Simulation summary

With r2SCAN+rVV10, we obtain for LaLi3Te3 (space group R-3, #148) an average net Bader charge per Li atom of 0.88 e, an average net Bader charge per La atom of 1.75 e and an average net Bader charge per Te atom of -1.46 e.